Simulation summary

Mg impurity at the hcp Ru (10-12)[1-210] symmetric tilt GB, 1.46 solute atoms per nm²; DFT-PBEsol (remark: the same calculation in r2SCAN missed its lab check); segregation energy from its most stable site in bulk Ru (negative if bound) (most stable site) -0.62 eV